First-principles data

Compound & Case & Method & Remark & Adsorption energy (negative if bound) [eV] & ΔE_ads relative to ½ Cl2(g) [eV] \\
\hline
atomic Cl adsorbed on amorphous SiO2 with 2.1 OSiMe3 and 2.1 OH per nm² & coverage 0.69 per nm² & HSE06-D3//r²SCAN+rVV10 & not checked against measurements; distant slab atoms move, so it may depend on the cell's size; one small patch, and a learned potential made the glass; the surface is metastable, as it has a lower form; at best metastable, as a reacted form is lower in r2SCAN+rVV10 & -0.44 & 0.88 \\